DFT results

## SiO₂(101) (α-cristobalite, 4.9 single silanols/nm²), band of the Ru-C stretch of CH bonded to two C and Ru (one mode per cell) at the reacting site before the step O-Ru(C5H5)* + H2O → O-Ru(OH)* + CpH (earlier: RuCp2 binds at O-H and loses Cp as CpH), 1.6 nm² cell
r2SCAN+rVV10 results
mean length of the stretching bonds: 2.084 Å
Cartesian force constant between the bond's two atoms (along the bond): 9.8 eV/Å²